We ran HSE06 on Sb2Se3 (R-3m) (at 2 GPa) and found that its theoretical band gap is 0.0 eV. In the lab, Sb2Se3 (phase not stated) at ambient pressure shows a band gap of 1.18 eV (direct).
When Au2InGaS4 (I-42m) is calculated with HSE06, the theoretical band gap is 0.5 eV.
We ran HISS on C₇H₄Br₂O (P2₁) (keeping the C₇H₄Cl₂O lattice) and found that its theoretical band gap is 3.8 eV.
We ran HSE06 on Cu₂InGaSe₂Te₂ (C2) and found that its theoretical band gap is 0.9 eV.
When Pd₂CoNiSb₈ (P-1) ((001) biaxial strain, ε = +1.5%) is calculated with r²SCAN+rVV10, the theoretical band gap is 0.0 eV.
We ran B1WC on Ca₂NbN₃ (C2/c) ((010) plane strained biaxially by -3%, remaining dimensions unchanged) and found that its theoretical band gap is 3.2 eV.
When Ge2Te5 (C2/m) (+1.8% shear strain between [100] and [010]) is calculated with r²SCAN, the theoretical band gap is 0.2 eV.
When CsLiTeBr₄Cl₂ (C2) is calculated with AM05, the theoretical band gap is 2.7 eV.
When MgZnS₂ (P1) (P1 atomic arrangement) is calculated with HSEsol, the theoretical band gap is 3.6 eV.
We ran r²SCAN on Pt₅NiPdSi₂ (I-4m2) ((001) biaxial strain, ε = +0.5%) and found that its theoretical band gap is 0.0 eV.
When SnPt₂S₂Se₄ (P3m1) (under uniaxial strain of -2.4% in the [1-100] direction) is calculated with rev-vdW-DF2, the theoretical band gap is 0.0 eV.
We ran rev-vdW-DF2 on alpha-As₂Te₃ (under uniaxial strain of +2% in the [001] direction) and found that its theoretical band gap is 0.3 eV. As measured, unstrained As2Te3 (C2/m) has a band gap of 1.0 eV (298 K).